Crystal  System  Theory  Remark  ¹⁷O QCC (C_Q) [MHz]
InGaZnO4 (amorphous)  O atom (bonded to 4 Zn at 1.89 to 2.00 Å), quenched sample no. 1, free of defects  HSE06 on r2SCAN geometries  such values missed their lab check; a learned potential made the glass  -2.45